[AM05] rhombohedral PbS5Zn4 [R3m] (remark: doubtful: it includes the strain energy of another functional's geometry): formation energy = -0.62 eV/atom
[PET-OMat-S (machine-learned potential)] Mn3NiSb3As5 [Pm] (remark: not the ground state): formation energy = -0.12 eV/atom